- Fe2Si (P-3m1), Sb substituting for Si, 16.7% Sb: HSE06 (remark: doubtful: the cell isn't fully relaxed) DOS within ~0.4 eV of E$_F$ 0.287 states/eV per atom, spin polarization near the Fermi level -32.51 %, cell spin magnetic moment 30.39 μ_B, maximum atom-resolved spin moment 3.135 μ_B
- LaNi$_8$P$_2$ (C2/m), neutral Ni vacancy defect (Vac$_\text{Ni}$) (next to 9 Ni and 1 P), 33-atom simulation cell: rMS-RPBEl DOS within ~0.4 eV of E$_F$ 0.746 states/eV per atom